Computed values

r2SCAN+rVV10 predicts that orthorhombic antipolar ZrO2 (space group No. 61, Pbca) containing barium on 3.12% of its cation sites and charge-balancing oxygen vacancies on 1.56% of its O sites (clamped to the polar phase's (111) plane at +3% biaxial strain, in its own lowest orientation, one quasi-random Zr31BaO63 cell) has an effective coordination number of barium of 7.6, a mean bond length at Ba sites of 2.653 angstrom, an effective coordination number of zirconium of 6.5, a mean bond length at Zr sites of 2.160 angstrom, an effective coordination number of oxygen of 3.3 and a mean bond length at O sites of 2.160 angstrom.
r2SCAN+rVV10 predicts that P42/nmc tetragonal Hf0.5Zr0.5O2, Ba on 3.12% of cation sites, compensating O vacancies on 1.56% of O sites (clamped to the polar phase's (111) plane at +2% biaxial strain, in its own lowest orientation, one quasi-random Zr16Hf15BaO63 cell) (remark: the tetragonal cell is distorted, and is tetragonal only on average) has an effective coordination number of barium of 8.4, a mean bond length at Ba sites of 2.652 angstrom, an effective coordination number of hafnium of 6.4, a mean bond length at Hf sites of 2.129 angstrom, an effective coordination number of zirconium of 6.6 and a mean bond length at Zr sites of 2.154 angstrom.